Simulation summary

Formula	Case	Method	Result
β-Si3N4(0001) with 6.0 NH2 and 6.0 NH per nm²	reaction N-SiH2(NEt2)* + NH2 → N-SiH2(NEtCHMe)* + NH3 (hydrogen abstraction by a radical; following N-H* + SiH2(NEt2)2 → N-SiH2(NEt2)* + HNEt2; the grafted Si is bonded to one NH of the surface), 1.50 nm² cell	r2SCAN+rVV10	ZPE contribution to E_a (from the adsorbed state) -0.05 eV; ZPE contribution to the barrier height measured from the separated reactants -0.01 eV; ΔZPVE from isolated reactants to isolated products 0.04 eV
α-cristobalite SiO2(101) with 4.9 single Si-OH groups per nm²	reaction O-Sb(OEt)2* → O-Sb(OH)(OEt)* + CH2=CH2 (alkene elimination; following O-H* + Sb(OEt)3 → O-Sb(OEt)2* + EtOH; the grafted Sb is bonded to one O of the surface), in-plane supercell area 1.63 nm²	r2SCAN+rVV10	ΔZPE‡ -0.19 eV; zero-point energy correction to the reaction energy to the separated products -0.16 eV